Calculated properties

With PET-OMat-S (machine-learned potential), we obtain for Ba4Zn6AlTlSn8 (I-42m) a polycrystalline shear modulus in the Voigt-Reuss-Hill approximation of 17.37 GPa, a Young's modulus (Voigt–Reuss–Hill average) of 45.57 GPa, an elastic stiffness c11 of 62.93 GPa, an elastic stiffness c12 of 26.65 GPa, an elastic stiffness c13 of 30.56 GPa and an elastic stiffness c33 of 62.00 GPa.